amorphous SiO2 bearing 4.1 fluorine atoms per square nanometer, reaction F* + Hf(MeCp)2Me(OMe) → OMe* + Hf(MeCp)2MeF (Hf(MeCp)2Me(OMe) = methoxo(methyl)bis(methylcyclopentadienyl)hafnium), 1.45 nm² cell by optB88-vdW//r2SCAN+rVV10 (remark: not checked against measurements; one patch of a glass that a learned potential made; the slab has a lower form) → final-state energy with products adsorbed, relative to reactants at infinite separation -1.10 eV, ΔE_rxn (separated reactants → separated products) -0.26 eV, energy of desorption of the volatile product 0.84 eV
bare Cu(111) slab, reaction HfCp(NMe2)3 → C11H22HfN3* + H* (by C-H scission; HfCp(NMe2)3 = (cyclopentadienyl)tris(dimethylamido)hafnium) at a full inhibitor layer of (dimethylamino)dimethyl(octyl)silane (bound by SiMe2(nOct)(NMe2) → SiC12H28N* + ½ H2; 1.3 per nm²), less one molecule per cell,, 1.48 nm² cell, gas at 10 Pa by transition-state theory on r2SCAN+rVV10 (remark: not checked against measurements; assumes that the H is carried off; with estimated vibrations) → log₁₀ of the net reaction rate per surface site (s⁻¹) at 150 °C, side reactions ignored 4.1, log₁₀ of the net reaction rate per surface site (s⁻¹) at 250 °C, side reactions ignored 4.0, log₁₀ of the net reaction rate per surface site (s⁻¹) at 350 °C, side reactions ignored 3.7
bare Ru(10-10) slab, reaction Hf(NMe2)4 → Hf(NMe2)3* + NMe2* (Hf(NMe2)4 = tetrakis(dimethylamido)hafnium) at a full inhibitor layer of (dimethylamino)trimethylsilane (bound by SiMe3(NMe2) → SiC5H14N* + ½ H2; 2.2 per nm²), 0.92 nm² cell by r2SCAN+rVV10 (remark: an unconfirmed saddle; r2SCAN+rVV10's magnetism here may be an artefact; the inhibitors move aside, over an unknown barrier) → transition-state Hf–N distance (reacting atoms) 3.70 angstrom, transition-state N–Ru distance (reacting atoms) 2.57 angstrom
monoclinic ZrO2(-111), hydroxylated (4.5 bridging OH per nm²), reaction Zr(NMe2)4 → Zr(NMe2)4* (between the inhibitors; Zr(NMe2)4 = tetrakis(dimethylamido)zirconium) at a full inhibitor layer of butanethiol (bound by BuSH + OH* → C4H9S* + H2O; 3.0 per nm²), less one molecule per cell,, 1.33 nm² cell by rev-vdW-DF2//r2SCAN+rVV10 (remark: not checked against measurements) → final-state energy with products adsorbed, relative to reactants at infinite separation -1.44 eV
Si0.5Ge0.5(100) whose mixed Si-Ge dimers bear OH on Si and H on Ge, on alternating sides of the row, reaction Ge-H* + MoO2Cl2 → Ge-MoO2Cl* + HCl, 1.22 nm² cell, gas at 10 Pa by transition-state theory on optB88-vdW//r2SCAN+rVV10 (remark: r2SCAN+rVV10 missed its lab check on sticking probabilities; a lower path may exist; a lower, reacted state exists; one random arrangement of the alloy; other bonds change too; with estimated vibrations) → log₁₀ of the net reaction rate per surface site (s⁻¹) at 150 °C, side reactions ignored -2.7, log₁₀ of the net reaction rate per surface site (s⁻¹) at 250 °C, side reactions ignored -2.4, log₁₀ of the net reaction rate per surface site (s⁻¹) at 350 °C, side reactions ignored -2.1, log₁₀ of the net reaction rate per surface site (s⁻¹) at 450 °C, side reactions ignored -1.9
amorphous HfO2 with 6.7 OH per nm², carrying the product of O-H* + RuCpEt(CO)2 → O-RuEt(CO)2* + CpH, reaction RuEt(CO)2* + H2 → RuH(CO)2* + C2H6, 1.19 nm² cell, gas at 10 Pa by transition-state theory on optB88-vdW//r2SCAN+rVV10 (remark: not checked against measurements; one patch of a glass that a learned potential made; the precursor's own reaction is doubtful) → log10(k_rev/s⁻¹) at 250 °C 2.8, log10 of the reactive sticking probability at 250 °C -8.3
bare Pt(111) slab, MoO2Cl2 adsorbed on a full inhibitor layer of acetic acid (bound by AcOH → C2H3O2* + ½ H2; 7.2 per nm²), less one molecule per cell,, 1.67 nm² cell by optB88-vdW//r2SCAN+rVV10 (remark: not checked against measurements) → adsorption energy for molecular (undissociated) adsorption, negative if favorable -0.81 eV
bare Ru(0001) as against amorphous Ta2O5 with 4.7 × 10¹⁴ OH/cm², initial uptake of tris(acetylacetonato)ruthenium with no inhibitor, precursor at 10 Pa by transition-state theory on r2SCAN+rVV10 (no better than guessing on published processes) (remark: this method missed its lab check on sticking probabilities; first steps on ideal surfaces, not a film's selectivity; one patch of a glass that a learned potential made; the slab has a lower form; this approach missed its lab check on selectivity; uptake on Ru(0001) may be too high) → log10 of the uptake rate ratio of Ru(0001) to Ta2O5 at 150 °C 0.0, log10 of the uptake rate ratio of Ru(0001) to Ta2O5 at 250 °C 6.9, log10 of the uptake rate ratio of Ru(0001) to Ta2O5 at 350 °C 7.1
clean TiN(100) surface, reaction [CH2O3S]H* + RuO4 → [CH2O3S]ORuO2(OH)* at a full inhibitor layer of methanesulfonic acid (bound by MeSO3H → CH3SO3* + ½ H2; 5.6 per nm²), 1.78 nm² cell, gas at 10 Pa by transition-state theory on rev-vdW-DF2//r2SCAN+rVV10 (remark: not checked against measurements; an unconfirmed saddle; its electronic state is in doubt; the adsorbed precursor is ionized, so this holds only at about one per cell; with estimated vibrations) → log₁₀ of the net reaction rate per surface site (s⁻¹) at 150 °C, side reactions ignored -13.0, log₁₀ of the net reaction rate per surface site (s⁻¹) at 250 °C, side reactions ignored -10.6, log₁₀ of the net reaction rate per surface site (s⁻¹) at 350 °C, side reactions ignored -9.1
bare W(110) slab, bis(cyclopentadienyl)dihydridomolybdenum adsorbed on a full inhibitor layer of aniline (bound by aniline → C6H6N* + ½ H2; 2.7 per nm²), 1.48 nm² cell by transition-state theory on optB88-vdW//r2SCAN+rVV10 (remark: not checked against measurements; with estimated vibrations) → Arrhenius activation energy for molecular desorption (250 °C) 0.89 eV, log10 of the molecular desorption rate constant in s⁻¹ at 150 °C 6.4, log10 of the molecular desorption rate constant in s⁻¹ at 250 °C 8.5, log10 of the molecular desorption rate constant in s⁻¹ at 350 °C 9.8
amorphous MoO3 with 4.1 OH per nm² (a model of molybdenum's native oxide), reaction [C4H9S]* + Ru(tmm)(CO)3 → [C4H9S]Ru(tmm)(CO)2* + CO (Ru(tmm)(CO)3 = tricarbonyl(trimethylenemethane)ruthenium) at a full inhibitor layer of butanethiol (bound by BuSH + OH* → C4H9S* + H2O; 4.1 per nm²), less one molecule per cell,, 1.46 nm² cell by r2SCAN+rVV10 (remark: not checked against measurements; one patch of a glass that a learned potential made) → final-state energy with products adsorbed, relative to reactants at infinite separation 0.53 eV, ΔE_rxn (separated reactants → separated products) 0.47 eV
bare Mo(110), reaction [C4H9S]* + InCp → C5H5* + [C4H9S]In (InCp = (cyclopentadienyl)indium) at a full inhibitor layer of butanethiol (bound by BuSH → C4H9S* + ½ H2; 5.9 per nm²), 1.54 nm² cell, gas at 10 Pa by transition-state theory on optB88-vdW//r2SCAN+rVV10 (remark: not checked against measurements; a higher saddle may lie on the way; an unconfirmed saddle; with estimated vibrations) → Arrhenius activation energy referenced to the adsorbed state at 250 °C 2.44 eV, log10 k_fwd (k_fwd in s⁻¹, adsorbed reactant) at 250 °C -11.8, log10 of the reactive sticking probability at 250 °C -25.4
Si(100)-(2×1), with one H on each dimer atom, bis(acetylacetonato)dioxomolybdenum adsorbed, 2.36 nm² cell, gas at 10 Pa by transition-state theory on ωB97M-V//r2SCAN+rVV10 (remark: not checked against measurements) → log10 of the equilibrium fractional coverage of the molecular (non-dissociated) precursor state at 250 °C, ignoring its reactions -5.7
native oxide of Co metal (wurtzite CoO(0001) model, 5.7 bridging OH groups per nm²), reaction Ru(tmm)(CO)3 → Ru(tmm)(CO)2* + CO (Ru(tmm)(CO)3 = tricarbonyl(trimethylenemethane)ruthenium) at a full inhibitor layer of butylphosphonic acid (bound by BuPO3H2 → PC4H10O3* + H*; 2.8 per nm²), less one molecule per cell,, 1.40 nm² cell, gas at 10 Pa by transition-state theory on rev-vdW-DF2//r2SCAN+rVV10 (remark: not checked against measurements; a product has no bond to the surface, and might desorb; an unconfirmed saddle; the separated products may be too high; this method nearly closes the oxide's gap; with estimated vibrations) → log₁₀ of the net reaction rate per surface site (s⁻¹) at 150 °C, side reactions ignored -14.3, log₁₀ of the net reaction rate per surface site (s⁻¹) at 250 °C, side reactions ignored -11.7, log₁₀ of the net reaction rate per surface site (s⁻¹) at 350 °C, side reactions ignored -9.8
F/NH-terminated amorphous Si3N4 (4.3 F nm⁻², 4.3 NH nm⁻²), reaction N-H* + Ru(PhEt)(Et-chd) → N-Ru(Et-chd)(PhEt·H)* (Ru(PhEt)(Et-chd) = (1-ethyl-1,4-cyclohexadiene)(ethylbenzene)ruthenium), 1.16 nm² cell by optB88-vdW//r2SCAN+rVV10 (remark: not checked against measurements; its edge-sharing tetrahedra may be unusually reactive; one patch of a glass that a learned potential made; the slab has a lower form) → ΔE_rxn (separated reactants → adsorbed products, surface annealed) -0.37 eV
Cu2O(100) with 5.6 bridging OH per nm² (a model of copper's native oxide), carrying the product of O-H* + Mo(NMe2)4 → O-Mo(NMe2)3* + HNMe2, H2 adsorbed, 1.43 nm² cell by HSE06-D3(BJ)//r2SCAN+rVV10 (remark: not checked against measurements) → adsorption energy for molecular (undissociated) adsorption, negative if favorable -0.05 eV
MoCl5-reacted amorphous WO3 (4.1 OH/nm², tungsten native-oxide model), i.e. after O-H* + MoCl5 → O-MoCl4* + HCl, reaction MoCl4* + H2 → MoHCl3* + HCl, 1.46 nm² cell, gas at 10 Pa by transition-state theory on rev-vdW-DF2//r2SCAN+rVV10 (remark: not checked against measurements; one patch of a glass that a learned potential made; the precursor's own reaction is doubtful) → log₁₀ of the net reaction rate per surface site (s⁻¹) at 150 °C, side reactions ignored -9.1, log₁₀ of the net reaction rate per surface site (s⁻¹) at 250 °C, side reactions ignored -6.8, log₁₀ of the net reaction rate per surface site (s⁻¹) at 350 °C, side reactions ignored -5.2, log₁₀ of the net reaction rate per surface site (s⁻¹) at 450 °C, side reactions ignored -4.1